DFT results

KRb3SeSO6 in P3m1, No. 156 was studied in PBEsol (remark: doubtful: the cell and its end members may not have kept one structure), where its ΔH_mix relative to K4SeSO6 (P3m1) and Rb4SeSO6 (P3m1) equals -12.44 meV per atom.
K2Rb2SeSO6 in P3m1, No. 156 was studied in PBE0-1/3 (remark: doubtful: it includes the strain energy of another functional's geometry), where its ΔH_mix relative to K4SeSO6 (P3m1) and Rb4SeSO6 (P3m1) equals -3.482 meV per atom.